Simulation summary

Task: estimate the DFT-HSE06 result for In$_{2}$Ni$_{2}$Eu in C2/m, No. 12.
Answer: D(E) averaged from about 0.2 eV below to about 0.2 eV above E$_{F}$ 0.426 states/eV per atom, spin polarization near the Fermi level 5.14 %, G$_{VRH}$ 25.52 GPa, VRH-averaged elastic modulus E 67.32 GPa, maximum spin magnetic moment on a single atom 6.927 μ_B and Poisson's ratio ν$_{H}$ in the Hill approximation 0.319

Q: What does DFT-HSE06 give for InAs in P6$_{3}$/mmc, No. 194?
A: The D(E) averaged from about 0.2 eV below to about 0.2 eV above E$_{F}$ is 0.292 states/eV per atom and the average band velocity magnitude at E$_{F}$ is 8.739 10⁵ m/s.